First-principles data

A sheet of ZrPtSSe3 (space group Pm) (3 layers) was studied in HSE06+D3 (remark: doubtful), where its CBM depth below vacuum equals 4.6 eV. Within r2SCAN+D3(BJ), a freestanding sheet of ThSrBr<sub>6</sub> (space group Pmma) (2 layers) is found to have a CBM depth below vacuum of 4.1 eV.